We ran r²SCAN on r²SCAN+rVV10 geometries on an N atom (in C8H24N4Ta; bonded to 2 C and Ta, and to Mo of the surface) of reacted Ta(NMe2)5 (split into C8H24N4Ta (on Mo and O) and C2H6N (on Mo)) on Mo(110) slab with a p(2×1) array of O adatoms in threefold-coordinated hollows (½ monolayer) (coverage 0.89 per nm²) (remark: other products may be lower) and found that its initial-state Bader charge of N (no core hole) is -1.24 e, its Bader atomic charge q(N) in the core-hole final state, hole charge counted is -1.19 e and its extra electrons in the adsorbate's Bader volumes with the core hole relative to the ground state (overestimate of charge transfer) is 0.54.